Simulation summary

crystal, case, functional, remark, result
m-HfO2, complex of a Lu substitutional on Hf and a N substitutional on O, r2SCAN meta-GGA, the host may rearrange around Lu_Hf–N_O(+4); N_O(+5) may not be converged, E_bind (positive means attraction) for Lu_Hf′ + N_O••••• ⇌ (Lu_Hf–N_O)•••• 1.32 eV
m-ZrO2, complex of a C substitutional on O and a Ta substitutional on Zr, HSE06 hybrid DFT, the host may rearrange around C_O(+4), E_bind (positive means attraction) for C_O•••• + Ta_Zr• ⇌ (C_O–Ta_Zr)••••• -0.12 eV
α-quartz SiO2, complex of an Al substitutional on Si and a N substitutional on O, PBE0, the host may rearrange around Al_Si–N_O(+2), E_bind (positive means attraction) for Al_Si• + N_O• ⇌ (Al_Si–N_O)•• 2.28 eV